- a-Al<sub>2</sub>O<sub>3</sub> (7.2 OH/nm²), methylsilane adsorbed, 1.11 nm² supercell: transition-state theory on optB88-vdW//r2SCAN+rVV10 (remark: not checked against measurements; includes a surface proton's move; one patch of a glass that a learned potential made; the slab has a lower form) Arrhenius parameter E<sub>a</sub> of molecular desorption at 250 °C 0.46 eV, lg(k<sub>des</sub>/s⁻¹), molecular desorption, T = 150 °C 10.2, lg(k<sub>des</sub>/s⁻¹), molecular desorption, T = 250 °C 11.2, lg(k<sub>des</sub>/s⁻¹), molecular desorption, T = 350 °C 11.9, lg(k<sub>des</sub>/s⁻¹), molecular desorption, T = 450 °C 12.4
- CHC-covered Si-terminated NiSi<sub>2</sub>(111), surface cell area 1.15 nm²: RPBE//rev-vdW-DF2 (remark: not checked against measurements; the surface itself rearranges; lies above a mixture of thinner and denser layers in rev-vdW-DF2) adlayer formation energy per adsorbate at 2.6/nm², with gaseous CH<sub>4</sub> and H<sub>2</sub> as reference states 4.20 eV, adlayer formation energy per adsorbate at 3.5/nm², with gaseous CH<sub>4</sub> and H<sub>2</sub> as reference states 4.20 eV, adlayer formation energy per adsorbate at 9.5/nm², with gaseous CH<sub>4</sub> and H<sub>2</sub> as reference states 4.41 eV
- bare Ru(0001), reaction Hf(NMe2)4 → Hf(NMe2)3* + NMe2* (Hf(NMe2)4 = tetrakis(dimethylamido)hafnium) at a full inhibitor layer of acetic acid (bound by AcOH → C2H3O2* + ½ H2; 7.6 per nm²), less one molecule per cell,, 1.57 nm² cell, gas at 10 Pa: transition-state theory on r2SCAN+rVV10 (remark: not checked against measurements; a surface atom is drawn up, over an unknown barrier; from a constrained structure, not a true saddle; with estimated vibrations) log10(A / s⁻¹) for the reaction from the adsorbed state at 250 °C 8.6, log10 of the rate constant from the adsorbed state in s⁻¹ at 250 °C -36.5
- TaN (P-6m2), randomly placed H atoms on N sites, 2.9 per 100 lattice sites, or 6% of the N sites: DFT-PBEsol density ρ 15.2 g/cm^3, volume dilatation referred to a perfect lattice of as many sites (uncertain by no less than 0.5 percentage points) 0.1 %
- gas-phase ionizing electron–CH<sub>3</sub>CHF<sub>2</sub> collision yielding H + CHF<sub>2</sub>CH<sub>2</sub>⁺ + 2e with the ion in a rearranged structure, parent molecule: 1,1-difluoroethane: r2SCAN-D4//ωB97X-D3(BJ) thermochemical reaction threshold ΔE(0 K) 11.81 eV
- intermetallic Mo<sub>3</sub>Al (No. 223), stoichiometric composition: r2SCAN + transition-state theory with r2SCAN vibrations (remark: this method missed its lab check on diffusion in compounds; a lower path may exist) local Arrhenius slope at 300 °C, as an activation energy, of the net-transport (not tracer) diffusivity of Al 7.21 eV, log₁₀(D / cm² s⁻¹) for net Al transport at 100 °C (non-tracer) -94.6, log₁₀(D / cm² s⁻¹) for net Al transport at 300 °C (non-tracer) -60.7, log₁₀(D / cm² s⁻¹) for net Al transport at 400 °C (non-tracer) -51.3, D<sub>0</sub> of Al for net transport (not tracer diffusion) 500 cm²/s, activation volume ΔV* of the net-transport diffusion coefficient of Al (not the tracer coefficient) 0.93 atomic volumes
- gaseous GaH2(NH2), name: amidodihydridogallium: CCSD(T)//ωB97X-D3(BJ) ionisation energy (vertical) 9.83 eV
- reaction Al(Me-amd)* → Al* + Me-amd* on Ir(111), Me-amd: N,N'-dimethylacetamidinate: harmonic transition-state theory on RPBE//rev-vdW-DF2 200 °C forward rate constant, log10(k/s⁻¹) -8.1, 300 °C forward rate constant, log10(k/s⁻¹) -5.0, 400 °C forward rate constant, log10(k/s⁻¹) -2.8, log10 of the backward rate constant in site⁻¹ s⁻¹ at 300 °C and unit coverages 8.7
- 4H polytype of SiC (P6₃mc) with aluminum substituted for 2.78% of its carbon atoms (1.3×10²¹ dopants per cm³), neutral impurity under periodic boundary conditions, cubic-like (k) site surrounded by 4 Si, site-symmetry group 3m, cell held at the undoped r2SCAN lattice, without spin-orbit coupling: TASK on r2SCAN geometries (remark: not checked against measurements; another form is close in energy, and other methods may prefer it) computed bandgap shift upon doping, measured between the host-like band edges 0.251 eV
- model SiOCH: methylated a-SiO<sub>2</sub>, 2.8 Si-CH<sub>3</sub> nm⁻², 1.4 OH nm⁻², reaction [C4H12NSi]* + Ru(acac)2(CO)2 → [C4H12NSi]Ru(acac)2(CO)* + CO (Ru(acac)2(CO)2 = bis(acetylacetonato)dicarbonylruthenium) at a full inhibitor layer of bis(dimethylamino)dimethylsilane (bound by SiMe2(NMe2)2 + H* → SiC4H12N* + C2H7N; 0.7 per nm²), 1.45 nm² supercell, gas pressure 10 Pa: transition-state theory on rev-vdW-DF2//r2SCAN+rVV10 (remark: not checked against measurements; one patch of a glass that a learned potential made; the slab may have a lower form; with estimated vibrations) log10 of the net rate per site in s⁻¹ at 150 °C, for this reaction in the absence of competing ones -21.9, log10 of the net rate per site in s⁻¹ at 250 °C, for this reaction in the absence of competing ones -18.3, log10 of the net rate per site in s⁻¹ at 350 °C, for this reaction in the absence of competing ones -15.9
- the reaction SiCl2OC(CH3)(CHC(CH3)(O))* → acac* + SiCl2* on Ru/Si-terminated CsCl-type RuSi(110), acac: acetylacetonate: harmonic transition-state theory on rev-vdW-DF2 (remark: this method missed its lab check on barriers) 200 °C forward rate constant, log10(k/s⁻¹) 1.2, 300 °C forward rate constant, log10(k/s⁻¹) 3.2, 400 °C forward rate constant, log10(k/s⁻¹) 4.7, log10 of the backward rate constant in site⁻¹ s⁻¹ at 300 °C and unit coverages 8.2
- Hf_In-H complex near the a-HfO<sub>2</sub>/a-In<sub>3</sub>GaZn<sub>2</sub>O<sub>8</sub> interface, d<sub>int</sub> = 3.1 Å (in a-In<sub>3</sub>GaZn<sub>2</sub>O<sub>8</sub>, from interface #1): DFT-r2SCAN (remark: one site in one model; not checked against measurements) H dissociation energy to interstitial H 6.3 Å into a-In<sub>3</sub>GaZn<sub>2</sub>O<sub>8</sub>, E<sub>F</sub> at the VBM of a-In<sub>3</sub>GaZn<sub>2</sub>O<sub>8</sub> -0.27 eV, hydrogen binding energy with respect to interstitial H 6.3 Å into amorphous In<sub>3</sub>GaZn<sub>2</sub>O<sub>8</sub> (positive = bound), Fermi level in the middle of the amorphous In<sub>3</sub>GaZn<sub>2</sub>O<sub>8</sub> band gap -0.27 eV, binding energy (positive if bound) relative to interstitial H 6.3 Å into the amorphous In<sub>3</sub>GaZn<sub>2</sub>O<sub>8</sub>, Fermi level at the CBM of amorphous In<sub>3</sub>GaZn<sub>2</sub>O<sub>8</sub> -0.27 eV
- clean Co(0001), surface Co atom (bonded to 9 Co, and to Cl of the adsorbate; 0.1 Å above the adsorbate-free surface's top heavy atom; one of 6 alike) beside intact adsorbed MoCl5, at a coverage of 1.19/nm²: RPBE ΔSCF on r2SCAN+rVV10 geometries (remark: its lab check passed, but had no case like this; its calibration, in a metal, may not carry over; at best metastable, as a reacted form is lower; about the mean of a spin-split line) Co 2p3/2 binding energy (referenced to the Fermi level, calibrated to one measured line) 778.05 eV
- gaseous WF4(NH2), name: amidotetrafluorotungsten: binary-encounter-Bethe (BEB) theory on Hartree-Fock orbitals with an ωB97M-V threshold (remark: not checked against measurements; Hartree-Fock's electronic state may differ from DFT's) total electron ionization cross section at 70 eV 8.82 Å², total electron ionization cross section at 100 eV 9.48 Å², total electron ionization cross section at 200 eV 8.69 Å², total electron ionization cross section at 500 eV 5.73 Å², total electron ionization cross section at 1000 eV 3.65 Å²
- hydroxylated monoclinic-phase HfO<sub>2</sub>(-111) with 2.3 terminal OH/nm² and 2.3 bridging OH/nm², after adsorbing 6.1 HF/nm², removal of one surface atom as H2O(g), 1.31 nm² surface cell: RPBE//r2SCAN+rVV10 (remark: not checked against measurements; a rebuilt layer, which a real surface needn't reach; an upper bound) lowest-energy removal cost among the sites examined, any ligands taken off the surface 0.36 eV
- gas-phase dissociative electron attachment e⁻ + MoCp(CO)(NO) → MoCp(NO)⁻ + CO: B2GP-PLYP-D3(BJ)//ωB97X-D3(BJ) (remark: not checked against measurements; the double hybrid and the other functionals disagree; spin-contaminated) thermochemical reaction threshold ΔE(0 K) 1.71 eV